{"compound": "Si-I", "system": "Sn–C complex (Sn_Si–C_i), charge +1, Cs symmetry, atom: the defect's C, with 3 Si as neighbours", "method": "r2SCAN meta-GGA", "Einstein frequency along the stiffest axis (all other atoms fixed) [cm-1]": 901, "single-atom vibrational frequency along the axis of intermediate stiffness with all other atoms frozen [cm-1]": 688, "single-atom vibrational frequency in the softest direction with all other atoms frozen [cm-1]": 290}
{"compound": "beta-Si3N4", "system": "interstitial Si, charge +2, C1 symmetry, atom: the defect's Si, with 4 N as neighbours", "method": "RPBE at r2SCAN's lattice", "Einstein frequency along the stiffest axis (all other atoms fixed) [cm-1]": 273}
{"compound": "4H-SiC", "space_group": "P6_3mc, No. 186", "system": "C–N complex (C_Si–N_C), 4H polytype, charge +1, Cs symmetry, atom: the defect's N, with 3 Si as neighbours", "method": "r2SCAN meta-GGA", "Einstein frequency along the stiffest axis (all other atoms fixed) [cm-1]": 752, "single-atom vibrational frequency along the axis of intermediate stiffness with all other atoms frozen [cm-1]": 739, "single-atom vibrational frequency in the softest direction with all other atoms frozen [cm-1]": 451}
{"compound": "quartz (SiO2)", "space_group": "P3_221, No. 154", "system": "Hf–O complex (Hf_Si–O_i), charge -1, C1 symmetry, atom: the defect's O, with 1 Si, 1 Hf and 1 O as neighbours", "method": "r2SCAN meta-GGA", "Einstein frequency along the stiffest axis (all other atoms fixed) [cm-1]": 563, "single-atom vibrational frequency along the axis of intermediate stiffness with all other atoms frozen [cm-1]": 519, "single-atom vibrational frequency in the softest direction with all other atoms frozen [cm-1]": 301}